DFT results

One impact of a neutral 50 eV Kr atom on m-HfO2(-111) fluorinated to 18.3 F atoms/nm² (incident along the normal, aimed at a point 0.1 Å from the highest Hf atom, on a line that passes 0.54 Å from F 1.8 Å above the top and 0.10 Å from Hf at the top, slab at 0 K) was studied in PBEsol on r2SCAN geometries (remark: not checked against measurements; one trajectory, not a mean), where its E_final − E_initial (relaxed slab + outgoing species at rest vs. untouched slab + free projectile) equals 8.00 eV.